Calculated properties

HSE12s run on Hf3Te (space group P1), neutral Hf vacancy (next to 10 Hf and 3 Te), 32-atom cell finished: DOS within ~0.4 eV of EF = 0.566 states/eV per atom
hybrid DFT (HSE06) run on BaAu8Cu4 (space group C2/m, monoclinic), Ag_Au center (14-fold site), on 1 of 16 sublattice sites finished: DOS within ~0.4 eV of EF = 0.201 states/eV per atom
HISS run on Zr3AuC (space group Cmcm), neutral Zr vacancy (15-fold site), 30-atom cell finished: DOS within ~0.4 eV of EF = 0.499 states/eV per atom
MS0 run on YScSe2 (space group Cm) finished: DOS within ~0.4 eV of EF = 0.411 states/eV per atom
hybrid DFT (HSE06) run on ordered Mg0.625Zn0.375 (space group P6_3/mcm, hexagonal), Al_Zn center, on 1 of 12 sublattice sites finished: DOS within ~0.4 eV of EF = 0.316 states/eV per atom
optB88-vdW run on Ba5Bi3 (space group P63/mcm) finished: DOS within ~0.4 eV of EF = 0.476 states/eV per atom
DFT (PBEsol) run on Co2Ag2Cu (space group R3m, rhombohedral), v_Co[0] center (next to 6 Ag and 6 Co), calculated in a cell of 35 atoms finished: DOS within ~0.4 eV of EF = 0.913 states/eV per atom, spin polarization near the Fermi level = -66.22 %, net spin magnetic moment per cell = 21.75 Bohr magnetons, largest local spin magnetic moment μ_spin = 1.752 Bohr magnetons
DFT (r2SCAN) run on NbRhNi4 (space group F-43m), neutral Rh-on-Nb antisite, 24-atom cell finished: DOS within ~0.4 eV of EF = 0.953 states/eV per atom, spin polarization near the Fermi level = -39.83 %, largest local spin magnetic moment μ_spin = 0.845 Bohr magnetons
r2SCAN+rVV10 run on Rh7Pt (space group Fm-3m, cubic), Cu_Pt center, on 1 of 4 sublattice sites finished: DOS within ~0.4 eV of EF = 1.329 states/eV per atom
DFT (r2SCAN) run on WMoCrC3 (space group P-6, hexagonal), Ni_Cr center, on 1 of 6 sublattice sites finished: DOS within ~0.4 eV of EF = 0.341 states/eV per atom
hybrid DFT (HSE06) run on Ni6AlTe2 (space group Cm, monoclinic), v_Al[0] center, calculated in a cell of 36 atoms finished: DOS within ~0.4 eV of EF = 0.504 states/eV per atom
TM run on VCrFeGa (space group F-43m) (remark: doubtful) finished: DOS within ~0.4 eV of EF = 0.646 states/eV per atom, spin polarization near the Fermi level = -83.60 %, largest local spin magnetic moment μ_spin = 1.931 Bohr magnetons